Calculated properties

RPBE//r2SCAN+rVV10 predicts that the reaction F(g) → F(surface) on restructured form of adsorbate-free C54-TiSi$_2$(001) after adsorbing 11.5 F per nm² (periodic surface cell, 1.57 nm² in area) (remark: not checked against measurements; a rebuilt layer, which a real surface needn't reach) has an avg. reaction energy, zero to current coverage of -4.82 eV.
HSE06 predicts that N on O's site with added H near the interface of amorphous SiO2 on amorphous InGaZnO4 (1.1 Å into the amorphous InGaZnO4 from interface 2) (remark: one site in one model; a metastable level; the passivant doesn't stay bonded at the defect; includes a wider rearrangement of the stack; an unsure charge correction; its depth differs with its charge; this method missed its lab check) has a (+6/+5) charge transition level above the a-InGaZnO$_4$ VBM of 1.46 eV.
r2SCAN with HSE06 band edges predicts that boron-site gold in zinc blende boron monoarsenide (remark: spin-orbit coupling matters here, and is left out; less sure for a partly filled d or f shell; a charge may not be stable) has a trap level E$_t$ − E$_v$ (-2/-1) of 1.65 eV and a trap depth E$_c$ − E$_t$ (-2/-1) of 0.18 eV.
GGA-PBEsol predicts that the band of the antisymmetric Hf-N stretch of N bonded to two C and Hf (mixed with the rock of CH3 bonded to N; symmetric N-C stretch of CH3 bonded to N; one mode per cell) at the reacting site after the step Zn-O-H* + Hf(NMe2)4 → Zn-O-Hf(NMe2)3* + HNMe2 (earlier: ZnMe2 binds at O-H and loses Me as CH4, then H2O replaces the grafted group's Me with OH, releasing CH4) on hydroxylated α-cristobalite SiO$_2$(101) (single silanols, 4.9 OH/nm²) (computational cell 1.6 nm² in area) (remark: not checked against measurements; the product may have lower forms) has an IR intensity per cell with the field normal to the surface of 0.8 km/mol.
harmonic transition-state theory on RPBE//rev-vdW-DF2 predicts that the reaction Ir(EtCp)(cod)* → Ir(cyclo[CCH2CH2CHCHCH2CH2CH])(EtCp)* + H* on Ir(111) precovered with 3.7 CO per nm² (1.61 nm² cell, cod: 1,5-cyclooctadiene) (remark: may be too fast, as any rise to the separated fragments isn't counted; the reactant is unbound in this method, so this means little) has a log10 k$_{fwd}$ (s⁻¹) at 200 °C of 6.8, a log10 k$_{fwd}$ (s⁻¹) at 300 °C of 7.9 and a log10 k$_{fwd}$ (s⁻¹) at 400 °C of 8.7.
GGA-PBEsol gives the band of the Hf-N stretch of NH bonded to two Hf and Mo (mixed with the antisymmetric Hf-O stretch of OH bonded to two Hf; bend of OH bonded to two Hf and Mo; one mode per cell) at the reacting site after the step N-H* + MoO2Cl2 → N-MoO2Cl* + HCl on aminated monoclinic HfO2(001), with 3.8 bridging NH2 and 3.8 bridging OH per nm² (1.1 nm² cell) (remark: not checked against measurements; the product may have lower forms; less sure, as it couples to atoms that were held; rough, from few k-points) an I$_{IR}$ per cell (in-plane, x + y) of 140 km/mol.
ωB97M-V/SMD//B3LYP-D4 gives the attack of H$_3$PO$_4$(aq) that breaks the Si–N bond of Si(NH$_2$)$_2$(OH)-NHSiH$_3$ (a cluster representing silicon nitride) (1 extra explicit H2O, etchant concentration 1 mol/L, stepwise via adduct) (remark: this method missed its lab check) an E$_{el}$(reactant complex) − E$_{el}$(separated reactants) of -86.2 kJ/mol, a first-intermediate (adduct) electronic energy relative to the free reactants of -151.7 kJ/mol, an electronic energy ΔE of the second TS (transfer of 2 H) measured from the separated reactants of -102.4 kJ/mol, an electronic energy of the second intermediate (adduct) relative to the isolated reactants of -125.5 kJ/mol, an electronic energy ΔE of the third TS (transfer of H) measured from the isolated reactants of -100.3 kJ/mol and an electronic energy of INT3 (adduct) relative to the separated reactants of -132.7 kJ/mol.
rev-vdW-DF2 gives the band of the symmetric N-H stretch of hydrogen-bonded NH2 bonded to Si (one mode per cell) at the reacting site after the step N-H* + Ru(EtCp)(dmpd) → N-Ru(EtCp)* + Hdmpd (dmpd = 2,4-dimethylpentadienyl) on β-Si3N4(0001) with 6.0 NH2 and 6.0 NH per nm² (1.5 nm² cell) (remark: such values missed their lab check in r2SCAN+rVV10; the product may have lower forms) a harmonic normal-mode frequency of 3306 cm⁻¹.
HSE06 gives aluminum-site carbon paired with aluminum-site germanium in sapphire (aluminium oxide) (global-minimum configuration found for each charge state) (remark: not checked against measurements) a change in charged-state formation energy at E$_F$ = VBM, q = +2, hydrostatic ΔV/V = -1.5% of 78 meV, a change in charged-state formation energy at E$_F$ = VBM, q = +2, hydrostatic ΔV/V = +1.5% of -85 meV, an E$_{form}$(ε$_{biax}$ = -2%) − E$_{form}$(ε$_{biax}$ = 0), (001) plane, q = +2, E$_F$ = E$_V$ of 29 meV, an E$_{form}$(ε$_{biax}$ = +2%) − E$_{form}$(ε$_{biax}$ = 0), (001) plane, q = +2, E$_F$ = E$_V$ of 339 meV, a strain-induced shift in formation energy for charge state q = +2 with E$_F$ at the valence band maximum, uniaxial stress along [100], ε = -1% of 9 meV and a strain-induced shift in formation energy for charge state q = +2 with E$_F$ at the valence band maximum, uniaxial stress along [100], ε = +1% of 63 meV.
HSE06 on r2SCAN geometries predicts that an O atom (bonded to 3 In and 1 Ga; 2.86 Å from the defect) at an O vacancy holding two H (charge 0; as two H on metals; the missing O was bonded to 2 In and 1 Ga; nearest metals Ga at 1.7 Å, In at 2.2 Å, In at 2.2 Å, In at 3.6 Å and Ga at 3.7 Å) in amorphous In-Ga mixed oxide with a molar In-to-Ga ratio of 1:1 (remark: such values missed their lab check; a learned potential made the glass) has a nuclear quadrupole coupling constant C_Q of ¹⁷O of 1.67 MHz.
CCSD(T)//ωB97X-D3(BJ) predicts that the reaction of SiH$_2$Cl$_2$ with CH$_3$C(O)OH to form SiHCl$_2$OC(CH$_3$)(O) and H$_2$ in the gas phase (remark: the same calculation in ωB97M-V missed its lab check on activation energies) has a ΔH‡ (298 K, singlet path, vs. separated reactants) of 81.4 kJ/mol.
HSE06 on r2SCAN+rVV10 geometries gives WSe2 [P63/mmc] (2H polytype, in tension along [10-10], other stresses relaxed) (remark: on a coarse k-mesh that may miss the band edges) an E$_g$ at the r2SCAN+rVV10 peak stress of 0.86 eV.
RPBE//rev-vdW-DF2 gives the reaction SiF2I* → SiFI* + F* on Mo/Si-terminated tetragonal MoSi2(110) an E$_{TS}$ − E$_{IS}$, with the adsorbed reactant as initial state of 1.02 eV.
r2SCAN ΔSCF on r2SCAN+rVV10 geometries predicts that a Cl atom (in C2H6AlCl; bonded to Al, and to Si of the surface) of reacted AlMe2Cl (turned into C2H6AlClF (with F from the slab, on Si)) on fluorine-passivated Si(111) surface with one F per outermost Si atom (coverage = 0.87/nm2) (remark: its lab check passed, but had no case like this; an idealized termination; other products may be lower) has a BE(Cl 2p3/2) relative to E$_{vac}$ of the surface prior to adsorption (single-line experimental calibration) of 206.03 eV.
r2SCAN on HSE06 geometries gives indium-site zirconium paired with fluorine in an interstitial position in bixbyite indium sesquioxide (charge +1, spin 1/2, on the In site with 6 O at a mean 2.19 Å, about C1 symmetry, nucleus: In with 6 O at 2.11 to 2.33 Å, 2.33 Å from the atom with the most spin) (remark: a lower, rearranged state exists; the isotropic part lacks core polarization) an indium-115 isotropic HFC constant of -41.9 MHz and an axial hyperfine parameter b for indium-115 (with A∥ = a + 2b) of -1.34 MHz.
DD-RSH-CAM predicts that tellurium-site germanium in ordered Mg$_{0.75}$Cd$_{0.25}$Te [P-43m] (ordered phase of the alloy) has a distance between Ge and its nearest neighbor Cd in the 0 charge state of 2.65 Å, a displacement of Ge from the lattice site in charge state 0 of 0.10 Å, a distance between Ge and its nearest neighbor Mg in the -1 charge state of 2.58 Å, a displacement of Ge from the lattice site in charge state -1 of 0.15 Å, a distance between Ge and its nearest neighbor Mg in the -2 charge state of 2.52 Å and a displacement of Ge from the lattice site in charge state -2 of 0.25 Å.